Computed values

* NF3 on the 2×1 reconstructed Si(100) surface terminated by one Cl per dimer atom, coverage 0.85 per nm², intact: r2SCAN+rVV10 (remark: at best metastable, as a reacted form is lower in r2SCAN+rVV10) E_def(surface) 0.00 eV, adsorbate preparation energy 0.00 eV, ΔE_int of the deformed adsorbate and slab -0.16 eV, nonlocal correlation contribution to the adsorption energy (dispersion) -0.11 eV, change in zero-point energy upon adsorption 0.01 eV, ω_max of the adsorbate (harmonic) 1040 1/cm
* imidazole adsorbed on dried amorphous SiO2, with strained, exposed Si and 1.4 free OH per nm², coverage 0.69 per nm², intact: r2SCAN+rVV10 (remark: one small patch, and a learned potential made the glass; the surface is metastable, as it has a lower form) E_def(surface) 1.15 eV, adsorbate preparation energy 0.09 eV, ΔE_int of the deformed adsorbate and slab -3.20 eV, nonlocal correlation contribution to the adsorption energy (dispersion) -0.24 eV